Computed values

wurtzite gallium nitride in P63mc, Mg_Ga-In_Ga, defect charge -1, Cs point symmetry / RPBE at r2SCAN's lattice / average Mg–N bond length over 4 bonds to the defect Mg 2.019 Å